Simulation summary

[r²SCAN] monoclinic PbGeO4 in P2_1/c, monoclinic: computed bandgap energy = 0.25 eV
[LDA] Ca2BiSbO6 in R-3: computed bandgap energy = 2.72 eV
[LDA+SOC] rhombohedral Ca2PdSe in R-3m, rhombohedral: computed bandgap energy = 0.41 eV
[HSE] KTlO2 in R-3m: computed bandgap energy = 2.11 eV
[GGA-PBEsol] orthorhombic Ba4SeTe3 in Cmmm, orthorhombic, (001)-plane biaxial strain: -0.8%: computed bandgap energy = 1.46 eV
[revM11] BaSiS3 in C2/m: computed bandgap energy = 8.80 eV
[HSE] trigonal Ba3SrNb2O9 in P-3m1, trigonal, (0001)-plane biaxial strain: -1.2%: computed bandgap energy = 4.53 eV
[DD-RSH-CAM] orthorhombic AlNbO4 in Pnc2, orthorhombic: computed bandgap energy = 5.85 eV